MACE-MPA-0 (machine-learned potential) run on ordered Mg0.5Hg0.5O (R-3m), +2% uniaxial strain parallel to [1-100] finished: mean atomic volume = 14 Å^3/atom
AM05 run on zinc-blende gallium nitride, (110) plane strained biaxially by +2.4% finished: calculated minimum direct band gap = 1.410 eV [experimental value: unstrained GaN (zincblende, F-43m): band gap 3.3 eV (0 K)]
LDA run on NaTlO (R-3m) finished: mean atomic volume = 17 Å^3/atom
PET-OMat-S (machine-learned potential) run on Al4PAs2Sb (I-42m), +3% uniaxial strain along [100], other dimensions held (remark: without LO-TO splitting) finished: highest optical phonon frequency at Γ = 377 cm^-1